Calculations on C9H12LiNO3 in P-1, #2 with r2SCAN+rVV10 yield an average Bader charge of Li of 0.91 e, an average Bader charge of C of 0.41 e, an average Bader charge of O of -1.27 e, an average Bader charge of N of -1.34 e and an average Bader charge of H of 0.05 e.
Calculations on LaIr2SnSb in P4/nmm, #129 with r²SCAN yield an average Bader charge of La of 1.64 e, an average Bader charge of Ir of -1.25 e, an average Bader charge of Sn of 0.47 e and an average Bader charge of Sb of 0.38 e.
With r²SCAN, we obtain for La3TeO7 in Cmcm, #63 an average Bader charge of La of 2.16 e, an average Bader charge of Te of 2.82 e and an average Bader charge of O of -1.33 e.
With r²SCAN, we obtain for Ti4Ru3Rh in Pmmm an average Bader charge of Ti of 1.45 e, an average Bader charge of Ru of -1.45 e and an average Bader charge of Rh of -1.47 e.
With r2SCAN+U, we obtain for Ba3FeF9 in Pnma, #62 an average Bader charge of Ba of 1.74 e, an average Bader charge of Fe of 2.12 e and an average Bader charge of F of -0.81 e.
With r2SCAN+rVV10, we obtain for Cs5CoO2Te in P4/mmm, #123 an average Bader charge of Cs of 0.74 e, an average Bader charge of Co of 0.35 e, an average Bader charge of O of -1.31 e and an average Bader charge of Te of -1.44 e.
With r2SCAN+rVV10, we obtain for Na3InPu3Se8 in R-3m, #166 an average Bader charge of Na of 0.86 e, an average Bader charge of In of 1.25 e, an average Bader charge of Pu of 1.79 e and an average Bader charge of Se of -1.15 e.
Calculations on MgCdZn2S4 in I-42m, #121 with r²SCAN yield an average Bader charge of Mg of 1.67 e, an average Bader charge of Cd of 0.92 e, an average Bader charge of Zn of 0.97 e and an average Bader charge of S of -1.13 e.
Calculations on K2Cd2OSe2 in C2/m with r2SCAN+rVV10 yield an average Bader charge of K of 0.82 e, an average Bader charge of Cd of 0.85 e, an average Bader charge of O of -1.32 e and an average Bader charge of Se of -1.01 e.
Calculations on Y2RhIr3P4 in P-4m2, #115 with r²SCAN yield an average Bader charge of Y of 1.80 e, an average Bader charge of Rh of -0.30 e, an average Bader charge of Ir of -0.76 e and an average Bader charge of P of -0.25 e.
With r²SCAN, we obtain for BaSnSi2O6 in Cmcm, #63 an average Bader charge of Ba of 1.66 e, an average Bader charge of Sn of 1.43 e, an average Bader charge of Si of 3.33 e and an average Bader charge of O of -1.63 e.
With r²SCAN, we obtain for HfTi2NiPd3As4 in Pm, #6 an average Bader charge of Hf of 1.77 e, an average Bader charge of Ti of 1.46 e, an average Bader charge of Ni of -0.10 e, an average Bader charge of Pd of -0.51 e and an average Bader charge of As of -0.77 e.
With r2SCAN+rVV10, we obtain for MgPuI6 in P-31m, #162 an average Bader charge of Mg of 1.67 e, an average Bader charge of Pu of 1.82 e and an average Bader charge of I of -0.58 e.
With r²SCAN, we obtain for Sc2AuZn in P4/mmm, #123 an average Bader charge of Sc of 1.56 e, an average Bader charge of Au of -2.03 e and an average Bader charge of Zn of -1.10 e.
Calculations on PdAg in Pmmn, #59 with r²SCAN yield an average Bader charge of Pd of -0.11 e and an average Bader charge of Ag of 0.11 e.
Calculations on CsIrO4 in I41/a, #88 with r²SCAN yield an average Bader charge of Cs of 0.93 e, an average Bader charge of Ir of 2.27 e and an average Bader charge of O of -0.80 e.